Computed values

Q: What does LDA give for Sb substituting for Cd (Sb_Cd) in Cs2MgCdP2 in No. 115 (1 in 8)?
A: The substitution energy is 2.0 eV.

Task: estimate the r2SCAN result for Sr substituting for Mg (Sr_Mg) in MgVO2 in No. 12 (1 in 8) (remark: doubtful).
Answer: substitution energy 2.0 eV

Q: What does r2SCAN-L give for Hg substituting for Zn (Hg_Zn) (next to 8 Zn) in YScZn6 in No. 123 (1 in 24) (remark: doubtful: it includes the strain energy of another functional's geometry)?
A: The substitution energy is 0.5 eV.

Task: estimate the r2SCAN+rVV10 result for Re substituting for Cu (Re_Cu) in copper(I) tetracyanoborate in No. 215 (1 in 4).
Answer: substitution energy 4.0 eV

Task: estimate the r2SCAN result for Ga substituting for Co (Ga_Co) in WMoRu5Co in No. 38 (1 in 4).
Answer: substitution energy -0.7 eV

Task: estimate the PBEsol result for As substituting for Cu in La2Cu2O5 in Pbam (1 in 8).
Answer: substitution energy -0.6 eV

Q: What does r2SCAN+rVV10 give for Bi substituting for Mo (Bi_Mo) (site 3 of 3) in TaMo3Se8 in No. 6 (1 in 6)?
A: The substitution energy is 4.0 eV.

Task: estimate the vdW-DF2 result for P substituting for O in Na2Ba2UO2S4 in P-1 (1 in 6) (remark: doubtful: it includes the strain energy of another functional's geometry).
Answer: substitution energy 5.9 eV

Q: What does r2SCAN give for F substituting for O (F_O) (next to 2 Al and 2 Ga) in CuGa3Al2O8 in No. 44 (1 in 16)?
A: The substitution energy is 1.5 eV.

Q: What does LDA+SOC give for Mo substituting for Hf in AlB2-type HfB2 in P6/mmm (1 in 8)?
A: The substitution energy is 2.3 eV.

Task: estimate the r2SCAN+D3(BJ)-ATM result for As substituting for S (site 3 of 4) in Cd6ZnS4Se3 in R3m (1 in 12) (remark: doubtful: it includes the strain energy of another functional's geometry).
Answer: substitution energy 2.6 eV

Q: What does LDA give for Ba substituting for Rb (Ba_Rb) in RbBeCl3 in No. 12 (1 in 6) (remark: doubtful: it includes the strain energy of another functional's geometry)?
A: The substitution energy is 1.1 eV.

Q: What does PBEsol give for Hg substituting for Al in LiAlO2 in I41/amd (1 in 10)?
A: The substitution energy is 9.9 eV.

Q: What does rVV10 give for W substituting for V in HfV6Ge6 in P6/mmm (1 in 18) (remark: doubtful: it includes the strain energy of another functional's geometry)?
A: The substitution energy is 1.0 eV.

Task: estimate the vdW-DF-C09 result for Hf substituting for vanadium (Hf_V) in scandium vanadate in No. 63 (1 in 6) (remark: doubtful: it includes the strain energy of another functional's geometry).
Answer: substitution energy 0.9 eV

Task: estimate the PBEsol result for S substituting for P (S_P) in Rb2K2HgP2 in No. 166 (1 in 8).
Answer: substitution energy -0.8 eV

Task: estimate the PET-OMat-S (machine-learned potential) result for Ga substituting for Al (Ga_Al) in TiMo2Al in No. 216 (1 in 16).
Answer: substitution energy 0.2 eV

Q: What does PBEsol give for Ge substituting for Co (Ge_Co) in Ta2Co in No. 140 (1 in 8)?
A: The substitution energy is -0.2 eV.

Q: What does MACE-MPA-0 (machine-learned potential) give for Ni substituting for Cr (Ni_Cr) (site 3 of 4) in TlCr3Se5 in No. 2 (1 in 12)?
A: The substitution energy is 0.9 eV.

Q: What does PBEsol give for Al substituting for Ti (Al_Ti) in A15 Ti3Ir (1 in 24)?
A: The substitution energy is -0.4 eV.

Q: What does PBEsol give for Ti substituting for Ge (Ti_Ge) (6-fold site) in γ-germanium nitride (1 in 24)?
A: The substitution energy is -2.5 eV.

Task: estimate the HSE06 result for P substituting for S (P_S) (6-fold site) in Ca3Sc3ZnS8 in No. 166 (1 in 16) (remark: doubtful: it includes the strain energy of another functional's geometry).
Answer: substitution energy 0.9 eV

Task: estimate the MACE-MPA-0 (machine-learned potential) result for W substituting for Ni (W_Ni) in Ni3In in No. 194 (1 in 18).
Answer: substitution energy 0.8 eV

Task: estimate the PBEsol result for Mn substituting for Ir in Ir4Ni in C2/m (1 in 24).
Answer: substitution energy -0.5 eV

Task: estimate the r2SCAN result for Ga substituting for Si (Ga_Si) (next to 6 Pt and 3 Zr) in Zr3Pt4Si4 in No. 12 (1 in 12).
Answer: substitution energy 0.3 eV

Q: What does mBEEF give for Si substituting for As (Si_As) in InGa3P3As in No. 160 (1 in 4) (remark: doubtful: it includes the strain energy of another functional's geometry)?
A: The substitution energy is 1.5 eV.

Q: What does r2SCAN give for O substituting for N (site 2 of 2) in MgCN2 in Pnma (1 in 16)?
A: The substitution energy is -0.3 eV.

Task: estimate the SG4 result for Nb substituting for Zr in ZrIr5P in P4/mmm (1 in 4) (remark: doubtful: it includes the strain energy of another functional's geometry).
Answer: substitution energy 0.2 eV

Q: What does optPBE-vdW give for Co substituting for Pt (Co_Pt) in PtPdCuSn in No. 119 (1 in 8) (remark: doubtful: it includes the strain energy of another functional's geometry)?
A: The substitution energy is 0.9 eV.

Q: What does HSE06+D3(BJ) give for Cu substituting for S (Cu_S) (site 1 of 3) in hafnium trisulfide in No. 11 (1 in 24) (remark: doubtful: it includes the strain energy of another functional's geometry)?
A: The substitution energy is 1.5 eV.

Task: estimate the PBEsol result for Al substituting for Ni (Al_Ni) in NbNi2Si2 in No. 139 (1 in 10).
Answer: substitution energy 1.1 eV

Q: What does WC give for Pb substituting for Bi (Pb_Bi) in CsBiO2 in No. 15 (1 in 8) (remark: doubtful: it includes the strain energy of another functional's geometry)?
A: The substitution energy is 1.1 eV.